DFT results

BLYP+D3 run on Bi4LaMg4Na in P2/m, monoclinic finished: hole eff. mass (directional harmonic avg.) = 0.177 m_e
DFT (PBE) run on In4N7Y3 in C2/m, monoclinic (remark: doubtful) finished: hole eff. mass (directional harmonic avg.) = 0.602 m_e